Q: What does DFT-r2SCAN give for MoTi [Pm-3m]?
A: The magnetic moment per atom is 0.00 μB/atom.

Q: What does DFT-r2SCAN give for NiSiTi [F-43m]?
A: The magnetic moment per atom is 0.00 μB/atom.

Q: What does r2SCAN+rVV10 give for FLi2NSr [Cmcm]?
A: The magnetic moment per atom is 0.00 μB/atom.

Q: What does DFT-PBEsol give for C14 Laves phase ScTc2 [P63/mmc]?
A: The magnetic moment per atom is 0.00 μB/atom.

Task: estimate the DFT-HSE06 result for bismuth copper oxysulfide (BiCuOS) [P4/nmm].
Answer: magnetic moment per atom 0.00 μB/atom

Task: estimate the r2SCAN+rVV10 result for Li2NaSb [Fm-3m].
Answer: magnetic moment per atom 0.00 μB/atom

Q: What does r2SCAN+rVV10 give for BiIO4 [C2221]?
A: The magnetic moment per atom is 0.00 μB/atom.

Q: What does DFT-HSE06 give for BGaLi2O4 [I-4]?
A: The magnetic moment per atom is 0.00 μB/atom.

Q: What does DFT-r2SCAN give for BeIn2MgTe5 [P3m1]?
A: The magnetic moment per atom is 0.00 μB/atom.

Task: estimate the DFT-PBEsol result for H3Pt3Si [P-3m1].
Answer: magnetic moment per atom 0.00 μB/atom

Q: What does DFT-r2SCAN give for GeN6TeTh2 [R-3]?
A: The magnetic moment per atom is 0.00 μB/atom.

Task: estimate the r2SCAN+rVV10 result for Sb3Sn4 [C2/m].
Answer: magnetic moment per atom 0.00 μB/atom

Task: estimate the r2SCAN+rVV10 result for Cl6Li2Pb [R3].
Answer: magnetic moment per atom 0.00 μB/atom

Task: estimate the DFT-PBEsol result for CdTb2Tl3 [Cmmm] (remark: 4f moments left out).
Answer: magnetic moment per atom 0.00 μB/atom

Task: estimate the DFT-r2SCAN result for Cl2HfO5 [I2_12_12_1].
Answer: magnetic moment per atom 0.00 μB/atom

Task: estimate the r2SCAN+rVV10 result for Cs2NaAs7 [R3m].
Answer: magnetic moment per atom 0.00 μB/atom

Task: estimate the DFT-r2SCAN result for OsTa [Pmma].
Answer: magnetic moment per atom 0.00 μB/atom

Q: What does DFT-r2SCAN give for Nb3O7TiW2 [Pmmm]?
A: The magnetic moment per atom is 0.00 μB/atom.

Task: estimate the DFT-r2SCAN result for LiAlO2 [I41/amd].
Answer: magnetic moment per atom 0.00 μB/atom

Q: What does r2SCAN+rVV10 give for CaMgP4Si2 [I-4]?
A: The magnetic moment per atom is 0.00 μB/atom.

Task: estimate the r2SCAN+rVV10 result for Ca3H2O4 [R-3m].
Answer: magnetic moment per atom 0.00 μB/atom

Task: estimate the r2SCAN+rVV10 result for Ag2CrO4 [Pnma].
Answer: magnetic moment per atom 0.00 μB/atom

Task: estimate the r2SCAN+D4 result for HOSc [P2_1/c].
Answer: magnetic moment per atom 0.00 μB/atom

Task: estimate the r2SCAN+rVV10 result for Ac2ClNi2 [P-6m2].
Answer: magnetic moment per atom 0.00 μB/atom

Q: What does r2SCAN+rVV10 give for AlB2Li2 [R-3m]?
A: The magnetic moment per atom is 0.00 μB/atom.

Task: estimate the DFT-PBEsol result for RuCuBe2 [P4/mmm].
Answer: magnetic moment per atom 0.00 μB/atom

Task: estimate the r2SCAN+rVV10 result for delafossite AgTaN2 [R-3m].
Answer: magnetic moment per atom 0.00 μB/atom

Task: estimate the r2SCAN+rVV10 result for BeC2N3 [C2/m].
Answer: magnetic moment per atom 0.00 μB/atom

Task: estimate the DFT-r2SCAN result for cubic inverse perovskite Ca3GeO.
Answer: magnetic moment per atom 0.00 μB/atom

Q: What does DFT-r2SCAN give for SrGa2Se4 [P4/nbm]?
A: The magnetic moment per atom is 0.00 μB/atom.

Task: estimate the DFT-r2SCAN result for ordered Hf0.5Ti0.5O2 [Pnc2].
Answer: magnetic moment per atom 0.00 μB/atom

Q: What does DFT-r2SCAN give for KHgSnF6 [P1]?
A: The magnetic moment per atom is 0.00 μB/atom.